Simulation summary

r2SCAN predicts that tetragonal Ac₄Ag₄O₄SeS₃ [I4mm] has a volume of 20.4 Å³/atom.
r2SCAN predicts that Sn substituting for Ge in kesterite Cu2ZnGeS4 [I-4] (1 in 4) has a lattice constant a of 5.335 Å, a lattice constant c of 10.60 Å, a mean distance from the doped site to its 4 nearest neighbours of 2.417 Å and a change in volume per atom of 1.728 %.